DFT results

formula	space group	system	method	remark	result
V2N	P-31m	Ge migration by the vacancy mechanism, on V's site, paired with a vacancy of V, rich limits set by the pure elements or spontaneous vacancies, ignoring other compounds	optB86b-vdW on r2SCAN geometries	the same calculation in r2SCAN missed its lab check; diffusion in real samples may be far faster	diffusion activation energy at the equilibrium vacancy concentration under V-rich conditions 5.07 eV; diffusion activation energy at the equilibrium vacancy concentration under N-rich conditions 3.43 eV
ScAl	Pm3̄m	vacancy-mediated migration of Mo, Al-site species + V_Al pair, chemical-potential range cut off by elemental precipitation or spontaneous vacancies, stability against other compounds not imposed	RPBE on r2SCAN geometries	the same calculation in r2SCAN missed its lab check; the whole cell distorts, so it may depend on the cell's size; an upper bound; diffusion in real samples may be far faster	diffusion activation energy at the equilibrium vacancy concentration under Sc-rich conditions 3.10 eV; diffusion activation energy at the equilibrium vacancy concentration under Al-rich conditions 3.97 eV
NbC	Fm-3m	Ag migration by the vacancy mechanism, on C's site, paired with a vacancy of C, rich limits set by the pure elements or spontaneous vacancies, ignoring other compounds	optB86b-vdW on r2SCAN geometries	the same calculation in r2SCAN missed its lab check; diffusion in real samples may be far faster	diffusion activation energy at the equilibrium vacancy concentration under Nb-rich conditions 3.09 eV; diffusion activation energy at the equilibrium vacancy concentration under C-rich conditions 3.22 eV
RhAl	Pm3̄m	vacancy-mediated migration of Mg, Rh-site species + V_Rh pair, chemical-potential range cut off by elemental precipitation or spontaneous vacancies, stability against other compounds not imposed	r²SCAN	this method missed its lab check; an upper bound; diffusion in real samples may be far faster	diffusion activation energy at the equilibrium vacancy concentration under Rh-rich conditions 5.33 eV; diffusion activation energy at the equilibrium vacancy concentration under Al-rich conditions 3.55 eV
Nb₂N	P3̄1m	vacancy-mediated migration of Ga, Nb-site species + V_Nb pair, chemical-potential range cut off by elemental precipitation or spontaneous vacancies, stability against other compounds not imposed	r²SCAN	this method missed its lab check; diffusion in real samples may be far faster	diffusion activation energy at the equilibrium vacancy concentration under Nb-rich conditions 5.66 eV; diffusion activation energy at the equilibrium vacancy concentration under N-rich conditions 4.08 eV
Nb₄N₃	I4/mmm	vacancy-mediated migration of Cd, Nb-site species + V_Nb pair, chemical-potential range cut off by elemental precipitation or spontaneous vacancies, stability against other compounds not imposed	PBEsol on r2SCAN geometries	the same calculation in r2SCAN missed its lab check; diffusion in real samples may be far faster	diffusion activation energy at the equilibrium vacancy concentration under Nb-rich conditions 5.46 eV; diffusion activation energy at the equilibrium vacancy concentration under N-rich conditions 3.42 eV
Al	Fm3̄m	vacancy-mediated migration of Fe, substitutional on the Al site, paired with V_Al	optB86b-vdW on r2SCAN geometries	the same calculation in r2SCAN missed its lab check on differences between solutes	diffusion activation energy at the equilibrium vacancy concentration 1.79 eV; Ea for diffusion at constant cv 1.27 eV
TiTaN2	I41/amd	Sb migration by the vacancy mechanism, an ordered alloy, on N's site, paired with a vacancy of N	r²SCAN	this method missed its lab check; diffusion in real samples may be far faster	activation energy of diffusion with equilibrium vacancies, referenced to N₂ 4.21 eV